Relaxed structures from a DFT study of Pd on Ag's site at the coherent twin boundary on (111) in Ag (Fm-3m)

They can include metastable forms, forms that only their symmetry keeps from distorting, and reference structures, such as a clean host or a free molecule. Many lattices were held, and may come from another functional. Learned potentials proposed many of the starting structures, and made any amorphous part.

A periodic cell with the fault and a point defect at one site (167 Ag and 1 Pd atoms), relaxed in r2SCAN:
168
Lattice="8.7106 -5.0291 0 0 10.0582 0 0 0 33.2291" pbc="T T T"
Ag 5.812 -3.355 2.365
Ag 1.452 -0.838 2.363
Ag 4.356 -0.839 2.36
Ag 7.259 -0.837 2.36
Ag 0 1.677 2.363
Ag 2.899 1.674 2.365
Ag 5.806 1.676 2.36
Ag 1.451 4.192 2.36
Ag 4.354 4.19 2.36
Ag 7.259 4.191 2.363
Ag 0 6.711 2.365
Ag 2.905 6.705 2.36
Ag 7.269 -4.197 4.745
Ag 2.906 -1.678 4.729
Ag 5.811 -1.678 4.732
Ag 1.441 0.832 4.745
Ag 4.352 0.836 4.732
Ag 7.259 0.842 4.732
Ag 0 3.356 4.729
Ag 2.9 3.351 4.732
Ag 5.805 3.351 4.729
Ag 1.452 5.871 4.732
Ag 4.359 5.865 4.732
Ag 0 8.394 4.745
Ag 4.354 -2.514 7.103
Ag 7.27 -2.531 7.103
Pd 0 0 7.103
Ag 2.884 -0.001 7.103
Ag 5.807 0 7.103
Ag 1.441 2.498 7.103
Ag 4.356 2.515 7.103
Ag 7.268 2.532 7.103
Ag 0 5.028 7.103
Ag 2.904 5.029 7.103
Ag 5.827 5.028 7.103
Ag 1.443 7.561 7.103
Ag 7.269 -4.197 9.46
Ag 2.906 -1.678 9.476
Ag 5.811 -1.678 9.473
Ag 1.441 0.832 9.46
Ag 4.352 0.836 9.473
Ag 7.259 0.842 9.473
Ag 0 3.356 9.476
Ag 2.9 3.351 9.473
Ag 5.805 3.351 9.476
Ag 1.452 5.871 9.473
Ag 4.359 5.865 9.473
Ag 0 8.394 9.46
Ag 5.812 -3.355 11.84
Ag 1.452 -0.838 11.842
Ag 4.356 -0.839 11.845
Ag 7.259 -0.837 11.845
Ag 0 1.677 11.842
Ag 2.899 1.674 11.84
Ag 5.806 1.676 11.845
Ag 1.451 4.192 11.845
Ag 4.354 4.19 11.845
Ag 7.259 4.191 11.842
Ag 0 6.711 11.84
Ag 2.905 6.705 11.845
Ag 4.357 -2.515 14.217
Ag 7.259 -2.514 14.217
Ag 0 0 14.216
Ag 2.904 0 14.217
Ag 5.807 0 14.217
Ag 1.451 2.515 14.217
Ag 4.354 2.514 14.217
Ag 7.259 2.515 14.217
Ag 0 5.031 14.217
Ag 2.904 5.029 14.217
Ag 5.807 5.029 14.217
Ag 1.452 7.544 14.217
Ag 7.259 -4.191 16.591
Ag 2.904 -1.676 16.591
Ag 5.807 -1.676 16.592
Ag 1.452 0.838 16.591
Ag 4.355 0.838 16.592
Ag 7.259 0.838 16.592
Ag 0 3.353 16.591
Ag 2.903 3.353 16.592
Ag 5.807 3.353 16.591
Ag 1.452 5.867 16.592
Ag 4.355 5.867 16.592
Ag 0 8.382 16.591
Ag 5.807 -3.353 18.965
Ag 1.452 -0.838 18.965
Ag 4.355 -0.838 18.966
Ag 7.259 -0.838 18.966
Ag 0 1.676 18.965
Ag 2.903 1.676 18.965
Ag 5.807 1.676 18.966
Ag 1.452 4.191 18.966
Ag 4.355 4.191 18.966
Ag 7.259 4.191 18.965
Ag 0 6.706 18.965
Ag 2.903 6.706 18.966
Ag 4.355 -2.515 21.34
Ag 7.259 -2.515 21.339
Ag 0 0 21.339
Ag 2.903 0 21.339
Ag 5.807 0 21.339
Ag 1.452 2.514 21.339
Ag 4.355 2.515 21.34
Ag 7.259 2.515 21.339
Ag 0 5.029 21.34
Ag 2.904 5.029 21.339
Ag 5.807 5.029 21.339
Ag 1.452 7.544 21.339
Ag 7.259 -4.191 23.717
Ag 2.903 -1.676 23.717
Ag 5.807 -1.676 23.717
Ag 1.451 0.838 23.717
Ag 4.355 0.838 23.717
Ag 7.259 0.838 23.717
Ag 0 3.353 23.717
Ag 2.903 3.353 23.717
Ag 5.807 3.353 23.717
Ag 1.452 5.867 23.717
Ag 4.355 5.867 23.717
Ag 0 8.382 23.717
Ag 4.355 -2.515 26.095
Ag 7.259 -2.515 26.095
Ag 0 0 26.095
Ag 2.903 0 26.095
Ag 5.807 0 26.095
Ag 1.452 2.514 26.095
Ag 4.355 2.515 26.095
Ag 7.259 2.515 26.095
Ag 0 5.029 26.095
Ag 2.904 5.029 26.095
Ag 5.807 5.029 26.095
Ag 1.452 7.544 26.095
Ag 5.807 -3.353 28.469
Ag 1.452 -0.838 28.469
Ag 4.355 -0.838 28.468
Ag 7.259 -0.838 28.468
Ag 0 1.676 28.469
Ag 2.903 1.676 28.469
Ag 5.807 1.676 28.468
Ag 1.452 4.191 28.468
Ag 4.355 4.191 28.468
Ag 7.259 4.191 28.469
Ag 0 6.706 28.469
Ag 2.903 6.706 28.468
Ag 7.259 -4.191 30.843
Ag 2.904 -1.676 30.843
Ag 5.807 -1.676 30.843
Ag 1.452 0.838 30.843
Ag 4.355 0.838 30.843
Ag 7.259 0.838 30.843
Ag 0 3.353 30.843
Ag 2.903 3.353 30.843
Ag 5.807 3.353 30.843
Ag 1.452 5.867 30.843
Ag 4.355 5.867 30.843
Ag 0 8.382 30.843
Ag 4.357 -2.515 33.217
Ag 7.259 -2.514 33.217
Ag 0 0 33.218
Ag 2.904 0 33.217
Ag 5.807 0 33.217
Ag 1.451 2.515 33.217
Ag 4.354 2.514 33.217
Ag 7.259 2.515 33.217
Ag 0 5.031 33.217
Ag 2.904 5.029 33.217
Ag 5.807 5.029 33.217
Ag 1.452 7.544 33.217

A periodic cell with the fault and a point defect at one site (167 Ag and 1 Pd atoms), relaxed in r2SCAN:
168
Lattice="8.7106 -5.0291 0 0 10.0582 0 0 0 33.2291" pbc="T T T"
Ag 5.81 -3.355 2.359
Ag 1.452 -0.827 2.373
Ag 4.359 -0.84 2.357
Ag 7.263 -0.84 2.359
Ag 0.01 1.671 2.373
Ag 2.894 1.671 2.373
Ag 5.804 1.674 2.359
Ag 1.452 4.195 2.357
Ag 4.352 4.189 2.359
Ag 7.256 4.189 2.357
Ag -0.001 6.709 2.359
Ag 2.904 6.709 2.359
Ag 7.279 -4.191 4.726
Ag 2.894 -1.659 4.726
Ag 5.807 -1.676 4.726
Pd 1.452 0.838 4.723
Ag 4.335 0.838 4.726
Ag 7.259 0.838 4.726
Ag 0.01 3.336 4.726
Ag 2.894 3.336 4.726
Ag 5.807 3.353 4.726
Ag 1.452 5.867 4.726
Ag 4.355 5.867 4.726
Ag 0.01 8.399 4.726
Ag 4.352 -2.513 7.098
Ag 7.255 -2.512 7.099
Ag 0.011 0.007 7.083
Ag 2.892 0.007 7.083
Ag 5.804 0.002 7.098
Ag 1.452 2.501 7.083
Ag 4.359 2.517 7.099
Ag 7.262 2.516 7.098
Ag 0 5.025 7.098
Ag 2.904 5.025 7.098
Ag 5.811 5.031 7.098
Ag 1.452 7.54 7.099
Ag 7.261 -4.193 9.47
Ag 2.904 -1.674 9.47
Ag 5.808 -1.677 9.472
Ag 1.452 0.838 9.469
Ag 4.353 0.837 9.47
Ag 7.259 0.838 9.472
Ag 0.002 3.352 9.47
Ag 2.901 3.352 9.47
Ag 5.806 3.352 9.472
Ag 1.452 5.868 9.472
Ag 4.355 5.867 9.472
Ag 0 8.384 9.47
Ag 5.807 -3.353 11.845
Ag 1.452 -0.838 11.844
Ag 4.356 -0.838 11.845
Ag 7.259 -0.838 11.845
Ag 0 1.676 11.844
Ag 2.903 1.676 11.844
Ag 5.807 1.676 11.845
Ag 1.452 4.191 11.845
Ag 4.355 4.191 11.845
Ag 7.258 4.191 11.845
Ag 0 6.706 11.845
Ag 2.904 6.706 11.845
Ag 4.355 -2.515 14.22
Ag 7.259 -2.515 14.219
Ag 0 0 14.219
Ag 2.904 0 14.219
Ag 5.807 0 14.22
Ag 1.452 2.515 14.219
Ag 4.355 2.514 14.219
Ag 7.259 2.514 14.22
Ag 0 5.029 14.22
Ag 2.904 5.029 14.22
Ag 5.807 5.029 14.22
Ag 1.452 7.544 14.219
Ag 7.259 -4.191 16.593
Ag 2.903 -1.676 16.593
Ag 5.807 -1.676 16.593
Ag 1.452 0.838 16.593
Ag 4.355 0.838 16.593
Ag 7.259 0.838 16.594
Ag 0 3.352 16.593
Ag 2.904 3.352 16.593
Ag 5.807 3.353 16.593
Ag 1.452 5.867 16.593
Ag 4.355 5.867 16.594
Ag 0 8.382 16.593
Ag 5.807 -3.353 18.967
Ag 1.452 -0.838 18.967
Ag 4.355 -0.838 18.967
Ag 7.259 -0.838 18.967
Ag 0 1.676 18.967
Ag 2.903 1.676 18.967
Ag 5.807 1.676 18.967
Ag 1.452 4.191 18.967
Ag 4.355 4.191 18.967
Ag 7.259 4.191 18.967
Ag 0 6.706 18.967
Ag 2.903 6.706 18.967
Ag 4.355 -2.515 21.341
Ag 7.259 -2.515 21.341
Ag 0 0 21.341
Ag 2.903 0 21.341
Ag 5.807 0 21.341
Ag 1.452 2.514 21.341
Ag 4.355 2.514 21.341
Ag 7.259 2.515 21.341
Ag 0 5.029 21.341
Ag 2.904 5.029 21.341
Ag 5.807 5.029 21.341
Ag 1.452 7.544 21.341
Ag 7.259 -4.191 23.719
Ag 2.903 -1.676 23.719
Ag 5.807 -1.676 23.719
Ag 1.452 0.838 23.72
Ag 4.355 0.838 23.719
Ag 7.259 0.838 23.719
Ag 0 3.353 23.719
Ag 2.904 3.353 23.719
Ag 5.807 3.353 23.719
Ag 1.452 5.867 23.719
Ag 4.355 5.867 23.719
Ag 0 8.382 23.719
Ag 4.355 -2.514 26.096
Ag 7.259 -2.515 26.096
Ag 0 0 26.096
Ag 2.904 0 26.096
Ag 5.807 0 26.096
Ag 1.452 2.515 26.096
Ag 4.355 2.514 26.096
Ag 7.259 2.515 26.096
Ag 0 5.029 26.096
Ag 2.903 5.029 26.096
Ag 5.807 5.029 26.096
Ag 1.452 7.544 26.096
Ag 5.807 -3.353 28.47
Ag 1.452 -0.838 28.47
Ag 4.355 -0.838 28.47
Ag 7.259 -0.838 28.47
Ag 0 1.676 28.47
Ag 2.903 1.676 28.47
Ag 5.807 1.676 28.47
Ag 1.452 4.191 28.47
Ag 4.355 4.191 28.47
Ag 7.259 4.191 28.47
Ag 0 6.706 28.47
Ag 2.904 6.706 28.47
Ag 7.259 -4.191 30.844
Ag 2.904 -1.676 30.844
Ag 5.808 -1.677 30.844
Ag 1.452 0.838 30.846
Ag 4.355 0.838 30.844
Ag 7.259 0.838 30.844
Ag 0 3.353 30.844
Ag 2.903 3.353 30.844
Ag 5.806 3.352 30.844
Ag 1.452 5.869 30.844
Ag 4.355 5.867 30.844
Ag 0 8.382 30.844
Ag 4.357 -2.515 33.216
Ag 7.263 -2.517 33.221
Ag 0 0 33.22
Ag 2.904 0 33.22
Ag 5.808 -0.001 33.216
Ag 1.452 2.515 33.22
Ag 4.351 2.512 33.221
Ag 7.258 2.514 33.216
Ag 0 5.03 33.216
Ag 2.903 5.03 33.216
Ag 5.806 5.028 33.216
Ag 1.452 7.549 33.221

A periodic cell with the fault and a point defect at one site (167 Ag and 1 Pd atoms), relaxed in r2SCAN:
168
Lattice="8.7106 -5.0291 0 0 10.0582 0 0 0 33.2291" pbc="T T T"
Ag 2.904 0.012 0.001
Ag 1.462 2.509 0.001
Ag 4.345 2.509 0.001
Ag 5.807 -3.353 2.354
Ag 1.462 -0.821 2.354
Ag 4.346 -0.821 2.354
Ag 7.259 -0.838 2.354
Ag 0.02 1.676 2.354
Pd 2.904 1.676 2.355
Ag 5.788 1.676 2.354
Ag 1.462 4.174 2.354
Ag 4.346 4.174 2.354
Ag 7.259 4.191 2.354
Ag 0 6.705 2.354
Ag 2.904 6.705 2.354
Ag 7.262 -4.188 4.721
Ag 5.803 -1.675 4.721
Ag 8.707 -1.674 4.723
Ag 1.462 0.844 4.706
Ag 4.345 0.844 4.706
Ag 7.256 0.841 4.721
Ag 2.904 3.341 4.706
Ag 5.81 3.355 4.723
Ag 1.451 5.863 4.721
Ag 4.356 5.863 4.721
Ag 0.004 8.383 4.721
Ag 2.904 8.378 4.723
Ag 7.258 -2.513 7.098
Ag 0.005 0.003 7.092
Ag 2.904 0 7.093
Ag 5.803 0.003 7.092
Ag 8.709 0 7.098
Ag 1.452 2.515 7.093
Ag 4.356 2.515 7.093
Ag 7.26 2.516 7.098
Ag 2.904 5.024 7.092
Ag 5.808 5.029 7.098
Ag 1.452 7.542 7.098
Ag 4.355 7.542 7.098
Ag 7.259 -4.191 9.472
Ag 2.904 -1.676 9.473
Ag 5.807 -1.676 9.472
Ag 1.452 0.838 9.471
Ag 4.355 0.838 9.471
Ag 7.259 0.838 9.472
Ag 0 3.353 9.473
Ag 2.904 3.352 9.471
Ag 5.807 3.353 9.473
Ag 1.452 5.867 9.472
Ag 4.355 5.867 9.472
Ag 0 8.382 9.472
Ag 5.807 -3.353 11.847
Ag 1.452 -0.838 11.846
Ag 4.355 -0.838 11.846
Ag 7.259 -0.838 11.847
Ag 0 1.676 11.846
Ag 2.904 1.676 11.846
Ag 5.807 1.676 11.846
Ag 1.452 4.191 11.846
Ag 4.355 4.191 11.846
Ag 7.259 4.191 11.847
Ag 0 6.705 11.847
Ag 2.904 6.706 11.847
Ag 4.355 -2.514 14.221
Ag 7.259 -2.515 14.221
Ag 0 0 14.221
Ag 2.904 0 14.221
Ag 5.807 0 14.221
Ag 1.452 2.515 14.221
Ag 4.355 2.515 14.221
Ag 7.259 2.515 14.221
Ag 0 5.029 14.221
Ag 2.904 5.029 14.221
Ag 5.807 5.029 14.221
Ag 1.452 7.544 14.221
Ag 7.259 -4.191 16.594
Ag 2.904 -1.676 16.595
Ag 5.807 -1.676 16.594
Ag 1.452 0.838 16.594
Ag 4.355 0.838 16.594
Ag 7.259 0.838 16.594
Ag 0 3.353 16.595
Ag 2.904 3.352 16.594
Ag 5.807 3.353 16.595
Ag 1.452 5.867 16.594
Ag 4.355 5.867 16.594
Ag 0 8.382 16.594
Ag 5.807 -3.353 18.969
Ag 1.452 -0.838 18.969
Ag 4.355 -0.838 18.969
Ag 7.259 -0.838 18.969
Ag 0 1.676 18.969
Ag 2.904 1.676 18.969
Ag 5.807 1.676 18.969
Ag 1.452 4.191 18.969
Ag 4.355 4.191 18.969
Ag 7.259 4.191 18.969
Ag 0 6.705 18.969
Ag 2.904 6.705 18.969
Ag 4.355 -2.514 21.342
Ag 7.259 -2.514 21.342
Ag 0 0 21.342
Ag 2.904 0 21.342
Ag 5.807 0 21.342
Ag 1.452 2.514 21.342
Ag 4.355 2.514 21.342
Ag 7.259 2.515 21.342
Ag 0 5.029 21.342
Ag 2.904 5.029 21.342
Ag 5.807 5.029 21.342
Ag 1.452 7.544 21.342
Ag 7.259 -4.191 23.72
Ag 2.904 -1.676 23.72
Ag 5.807 -1.676 23.72
Ag 1.452 0.838 23.72
Ag 4.355 0.838 23.72
Ag 7.259 0.838 23.72
Ag 0 3.353 23.72
Ag 2.904 3.353 23.72
Ag 5.807 3.353 23.72
Ag 1.452 5.867 23.72
Ag 4.355 5.867 23.72
Ag 0 8.382 23.72
Ag 4.356 -2.514 26.097
Ag 7.259 -2.515 26.097
Ag 0 0 26.098
Ag 2.904 0 26.098
Ag 5.807 0 26.098
Ag 1.452 2.514 26.098
Ag 4.355 2.514 26.098
Ag 7.259 2.514 26.097
Ag 0 5.029 26.097
Ag 2.904 5.029 26.098
Ag 5.807 5.029 26.097
Ag 1.452 7.544 26.097
Ag 5.807 -3.353 28.471
Ag 1.452 -0.838 28.472
Ag 4.355 -0.838 28.472
Ag 7.26 -0.839 28.472
Ag 0 1.676 28.472
Ag 2.904 1.676 28.473
Ag 5.807 1.676 28.472
Ag 1.452 4.191 28.472
Ag 4.355 4.191 28.472
Ag 7.257 4.19 28.472
Ag 0 6.705 28.471
Ag 2.904 6.707 28.472
Ag 2.904 -1.671 30.849
Ag 5.808 -1.677 30.843
Ag 1.452 0.838 30.848
Ag 4.355 0.838 30.848
Ag 7.26 0.837 30.843
Ag 0.005 3.35 30.849
Ag 2.904 3.353 30.848
Ag 5.802 3.35 30.849
Ag 8.709 3.352 30.843
Ag 1.452 5.869 30.843
Ag 4.355 5.869 30.843
Ag 7.258 5.866 30.843
Ag 4.356 -2.51 33.215
Ag 7.262 -2.517 33.215
Ag 5.81 -0.002 33.213
Ag 7.256 2.512 33.215
Ag 0.004 5.028 33.215
Ag 2.904 5.033 33.213
Ag 5.803 5.028 33.215
Ag 8.707 5.027 33.213
Ag 1.451 7.548 33.215

A periodic cell with the fault and a point defect at one site (167 Ag and 1 Pd atoms), relaxed in r2SCAN:
168
Lattice="8.7106 -5.0291 0 0 10.0582 0 0 0 33.2291" pbc="T T T"
Ag 1.441 -0.832 2.334
Ag 4.352 -0.836 2.349
Ag 7.258 -0.842 2.349
Ag 0 1.664 2.334
Ag 5.811 1.678 2.349
Ag 1.452 4.187 2.349
Ag 4.359 4.194 2.349
Ag 7.269 4.197 2.334
Ag 2.9 6.707 2.349
Ag 5.804 -3.351 2.351
Ag 2.907 1.678 2.351
Ag 0 6.702 2.351
Ag 7.259 -4.191 4.717
Ag 2.899 -1.674 4.715
Ag 5.806 -1.676 4.721
Ag 1.452 0.838 4.717
Ag 4.356 0.839 4.721
Ag 7.259 0.837 4.721
Ag 0 3.347 4.715
Ag 2.905 3.353 4.721
Ag 5.812 3.355 4.715
Ag 1.451 5.866 4.721
Ag 4.354 5.868 4.721
Ag 0 8.382 4.717
Ag 4.354 -2.514 7.097
Ag 7.259 -2.515 7.097
Ag 0 0 7.095
Ag 2.903 0 7.097
Ag 5.807 0 7.097
Ag 1.452 2.514 7.097
Ag 4.357 2.515 7.097
Ag 7.259 2.515 7.097
Ag 0 5.028 7.097
Ag 2.904 5.029 7.097
Ag 5.807 5.029 7.097
Ag 1.452 7.544 7.097
Ag 7.259 -4.191 9.474
Ag 2.903 -1.676 9.474
Ag 5.807 -1.676 9.475
Ag 1.452 0.838 9.474
Ag 4.355 0.838 9.475
Ag 7.259 0.838 9.475
Ag 0 3.352 9.474
Ag 2.904 3.353 9.475
Ag 5.807 3.353 9.474
Ag 1.452 5.867 9.475
Ag 4.355 5.867 9.475
Ag 0 8.382 9.474
Ag 5.807 -3.353 11.848
Ag 1.452 -0.838 11.848
Ag 4.355 -0.838 11.848
Ag 7.259 -0.838 11.848
Ag 0 1.676 11.848
Ag 2.903 1.676 11.848
Ag 5.807 1.677 11.848
Ag 1.452 4.191 11.848
Ag 4.356 4.191 11.848
Ag 7.259 4.191 11.848
Ag 0 6.706 11.848
Ag 2.903 6.706 11.848
Ag 4.355 -2.515 14.223
Ag 7.259 -2.515 14.222
Ag 0 0 14.222
Ag 2.903 0 14.222
Ag 5.807 0 14.222
Ag 1.452 2.514 14.222
Ag 4.355 2.515 14.223
Ag 7.259 2.515 14.222
Ag 0 5.029 14.223
Ag 2.904 5.029 14.222
Ag 5.807 5.029 14.222
Ag 1.452 7.544 14.222
Ag 7.259 -4.191 16.596
Ag 2.903 -1.676 16.596
Ag 5.807 -1.676 16.596
Ag 1.452 0.838 16.596
Ag 4.355 0.838 16.596
Ag 7.259 0.838 16.596
Ag 0 3.352 16.596
Ag 2.903 3.353 16.596
Ag 5.807 3.353 16.596
Ag 1.452 5.867 16.596
Ag 4.355 5.867 16.596
Ag 0 8.382 16.596
Ag 5.807 -3.353 18.97
Ag 1.452 -0.838 18.97
Ag 4.355 -0.838 18.97
Ag 7.259 -0.838 18.97
Ag 0 1.676 18.97
Ag 2.903 1.676 18.97
Ag 5.807 1.676 18.97
Ag 1.452 4.191 18.97
Ag 4.355 4.191 18.97
Ag 7.259 4.191 18.97
Ag 0 6.706 18.97
Ag 2.904 6.706 18.97
Ag 4.355 -2.515 21.344
Ag 7.259 -2.515 21.343
Ag 0 0 21.343
Ag 2.903 0 21.343
Ag 5.807 0 21.343
Ag 1.452 2.514 21.343
Ag 4.355 2.515 21.344
Ag 7.259 2.515 21.343
Ag 0 5.029 21.344
Ag 2.904 5.029 21.343
Ag 5.807 5.029 21.343
Ag 1.452 7.544 21.343
Ag 7.259 -4.191 23.722
Ag 2.904 -1.676 23.722
Ag 5.807 -1.676 23.721
Ag 1.452 0.838 23.722
Ag 4.355 0.838 23.721
Ag 7.259 0.838 23.721
Ag 0 3.353 23.722
Ag 2.903 3.353 23.721
Ag 5.807 3.353 23.722
Ag 1.452 5.867 23.721
Ag 4.355 5.867 23.721
Ag 0 8.382 23.722
Ag 4.357 -2.515 26.099
Ag 7.259 -2.515 26.099
Ag 0 0 26.101
Ag 2.903 0 26.099
Ag 5.807 0 26.099
Ag 1.451 2.515 26.099
Ag 4.354 2.514 26.099
Ag 7.259 2.515 26.099
Ag 0 5.031 26.099
Ag 2.904 5.029 26.099
Ag 5.807 5.029 26.099
Ag 1.452 7.544 26.099
Ag 5.812 -3.355 28.477
Ag 1.452 -0.838 28.476
Ag 4.356 -0.839 28.471
Ag 7.259 -0.837 28.471
Ag 0 1.677 28.476
Ag 2.899 1.674 28.477
Ag 5.806 1.676 28.471
Ag 1.451 4.192 28.471
Ag 4.354 4.19 28.471
Ag 7.259 4.191 28.476
Ag 0 6.711 28.477
Ag 2.905 6.705 28.471
Ag 2.907 -1.678 30.841
Ag 5.811 -1.678 30.843
Ag 4.352 0.835 30.843
Ag 7.258 0.842 30.843
Ag 0 3.357 30.841
Ag 2.9 3.351 30.843
Ag 5.804 3.351 30.841
Ag 1.452 5.871 30.843
Ag 4.359 5.865 30.843
Ag 7.269 -4.197 30.858
Ag 1.441 0.832 30.858
Ag 0 8.394 30.858
Ag 4.355 -2.515 33.21
Ag 7.269 -2.532 33.21
Pd 0 0 33.21
Ag 2.884 0 33.21
Ag 5.807 0 33.21
Ag 1.442 2.497 33.21
Ag 4.355 2.515 33.21
Ag 7.269 2.532 33.21
Ag 0 5.029 33.21
Ag 2.904 5.029 33.21
Ag 5.827 5.029 33.21
Ag 1.442 7.561 33.21
